formula & space group & theory & mean Bader charge (Ba) [e] & mean Bader charge (Cd) [e] & mean Bader charge (As) [e] & mean Bader charge (P) [e] \\
\hline
Ba2CdAsP & Cmc2_1 & r2SCAN+rVV10 & 1.31 & 0.34 & -1.49 & -1.46 \\